Simulation summary

- In3Sn2GeSb3 (R3, #146): PBEsol+D3(BJ) ΔH_f 0.0 eV per atom